Computed values

Within r2SCAN meta-GGA, a Mg-on-vanadium substitution (Mg_{V}) in vanadium aluminum carbide (V₂AlC) (P6₃/mmc) is found to have a magnetic moment on the Mg atom of 0 μB, a relaxation volume of 5.5 Å³, a shortest Mg-C interatomic distance of 2.15 Å and a shortest Mg-Al interatomic distance of 2.72 Å.
Within r2SCAN meta-GGA, diffusion of interstitial Mg in Ti₂AlC (P6₃/mmc) is found to have a Mg magnetic moment at the saddle point of 0 μB, a saddle-point relaxation volume of 16.4 Å³, a closest Mg-Al contact in the saddle-point configuration of 2.41 Å and a closest Mg-Ti contact in the saddle-point configuration of 2.81 Å.